Task: estimate the r2SCAN meta-GGA result for monoclinic YPd$_{2}$Au$_{8}$ [C2/m, No. 12].
Answer: volume-specific absorption cross-section σ$_{abs}$/V of a small sphere in H₂O (400–700 nm) 19 μm²/μm³ and volume-specific absorption cross-section σ$_{abs}$/V of a small sphere in H₂O (700–1350 nm) 5.4 μm²/μm³